Simulation summary

According to DFT-r2SCAN, rhombohedral MgHf₃Ni₈ (space group R3m, rhombohedral) has a smallest nickel–nickel separation d_min of 2.39 angstrom, a Hf–Ni nearest-neighbor distance of 2.76 angstrom and a Mg–Ni nearest-neighbor distance of 2.79 angstrom.

According to DFT-r2SCAN, Y2BeAlBO7 (space group P21) has a B–O nearest-neighbor distance of 1.44 angstrom, a Be–O nearest-neighbor distance of 1.58 angstrom, an Al–O nearest-neighbor distance of 1.73 angstrom and an Y–O nearest-neighbor distance of 2.28 angstrom.

According to DFT-r2SCAN, orthorhombic Sr₂ZnRuO₅ (space group Cmc2₁, orthorhombic) has a Zn–O nearest-neighbor distance of 1.88 angstrom, a Ru–O nearest-neighbor distance of 1.91 angstrom and a Sr–O nearest-neighbor distance of 2.46 angstrom.

At the DFT-r2SCAN level, cubic Ca₄Rh (space group Pm-3m, cubic) shows a Ca–Rh nearest-neighbor distance of 2.79 angstrom and a smallest calcium–calcium separation d_min of 3.95 angstrom.

At the DFT-r2SCAN level, orthorhombic Pt₂Cu (space group Pnma, orthorhombic) shows a Pt–Cu nearest-neighbor distance of 2.64 angstrom.

At the DFT-r2SCAN level, rhombohedral YSc₂Zn₉ (space group R-3m, rhombohedral) shows a smallest zinc–zinc separation d_min of 2.57 angstrom, a Sc–Zn nearest-neighbor distance of 3.00 angstrom and an Y–Zn nearest-neighbor distance of 3.03 angstrom.

At the r2SCAN+rVV10 level, orthorhombic BaPtBiSb (space group Cmcm, orthorhombic) shows a Pt–Sb nearest-neighbor distance of 2.68 angstrom, a Pt–Bi nearest-neighbor distance of 2.79 angstrom and a Ba–Sb nearest-neighbor distance of 3.57 angstrom.

According to DFT-r2SCAN, monoclinic CaMgCuGa (space group C2/m, monoclinic) has a Cu–Ga nearest-neighbor distance of 2.50 angstrom, a Mg–Cu nearest-neighbor distance of 2.64 angstrom and a Ca–Cu nearest-neighbor distance of 2.92 angstrom.